Computed values

PBEsol predicts that a sheet of Hf6S10TeSe (remark: doubtful: it includes the strain energy of another functional's geometry) has an enthalpy of mixing from the two-dimensional end members Hf<sub>3</sub>S<sub>5</sub>Se and Hf<sub>3</sub>S<sub>5</sub>Te of the same structure type of -0.518 meV atom⁻¹.